First-principles data

[DFT (PBEsol)] PbBiLaSnO6 in R3: volumetric mass density = 8.193 g/cm3, average distance from each atom to its closest neighbor = 2.186 Å, lattice parameter a = 5.999 Å, length of lattice vector c = 30.04 Å, average distance from Bi to its 3 nearest neighbors = 2.317 Å, average distance from La to its 3 nearest neighbors = 2.370 Å
[HSE06 hybrid DFT] GaAl3In6P10 in C2: volumetric mass density = 4.072 g/cm3, average distance from each atom to its closest neighbor = 2.464 Å, lattice parameter a = 5.714 Å, b = 28.71 Å, length of lattice vector c = 5.714 Å, angle between the a and c axes of the conventional cell = 90.02 °
[HSE06 hybrid DFT] InGa3Al4Sb7As in P1: volumetric mass density = 4.857 g/cm3, average distance from each atom to its closest neighbor = 2.617 Å, lattice parameter a = 8.686 Å, b = 8.693 Å, length of lattice vector c = 8.696 Å, average distance from As to its 4 nearest neighbors = 2.560 Å
[DFT (PBEsol)] AgLi2I3 in Cmc21: volumetric mass density = 4.306 g/cm3, average distance from each atom to its closest neighbor = 2.747 Å, lattice parameter a = 13.49 Å, b = 7.799 Å, length of lattice vector c = 7.367 Å, average distance from Ag to its 4 nearest neighbors = 2.796 Å
[DFT (PBEsol)] In2B4SbAs5 in Cm: volumetric mass density = 5.738 g/cm3, average distance from each atom to its closest neighbor = 2.197 Å, lattice parameter a = 12.63 Å, b = 3.289 Å, length of lattice vector c = 11.29 Å, angle between the a and c axes of the conventional cell = 108.3 °
[HSE06 hybrid DFT] BaSrBi2NiTe2O12 in R3: volumetric mass density = 7.577 g/cm3, average distance from each atom to its closest neighbor = 2.046 Å, lattice parameter a = 5.616 Å, length of lattice vector c = 27.66 Å, average distance from Ba to its 12 nearest neighbors = 2.903 Å, average distance from Sr to its 12 nearest neighbors = 2.892 Å
[rev-vdW-DF2] Sn6AsP2Se6 in C2/m: volumetric mass density = 5.891 g/cm3, average distance from each atom to its closest neighbor = 2.743 Å, lattice parameter a = 6.818 Å, b = 11.81 Å, length of lattice vector c = 9.541 Å, angle between the a and c axes of the conventional cell = 103.8 °
[r2SCAN meta-GGA] Al3BAs2P2 in Cm: volumetric mass density = 3.263 g/cm3, average distance from each atom to its closest neighbor = 2.209 Å, lattice parameter a = 12.60 Å, b = 3.772 Å, length of lattice vector c = 6.591 Å, angle between the a and c axes of the conventional cell = 99.42 °
[r2SCAN meta-GGA] Zn3Ru6VNb2 in Immm: volumetric mass density = 10.21 g/cm3, average distance from each atom to its closest neighbor = 2.598 Å, lattice parameter a = 4.307 Å, b = 6.088 Å, length of lattice vector c = 12.90 Å, average distance from Nb to its 8 nearest neighbors = 2.665 Å
[r2SCAN meta-GGA] Zn3Pt8 in C2/m: volumetric mass density = 17.80 g/cm3, average distance from each atom to its closest neighbor = 2.700 Å, lattice parameter a = 8.763 Å, b = 3.857 Å, length of lattice vector c = 10.10 Å, angle between the a and c axes of the conventional cell = 106.2 °
[r2SCAN meta-GGA] Ru4Nb3Ta in I4/mmm: volumetric mass density = 11.37 g/cm3, average distance from each atom to its closest neighbor = 2.743 Å, lattice parameter a = 6.103 Å, length of lattice vector c = 6.776 Å, average distance from Ta to its 14 nearest neighbors = 2.924 Å, average distance from Nb to its 14 nearest neighbors = 2.924 Å
[HSE06 hybrid DFT] Ga3AlAu4Zr4 in P-43m: volumetric mass density = 9.384 g/cm3, average distance from each atom to its closest neighbor = 2.706 Å, lattice parameter a = 6.264 Å, average distance from Ga to its 4 nearest neighbors = 2.718 Å, average distance from Al to its 4 nearest neighbors = 2.694 Å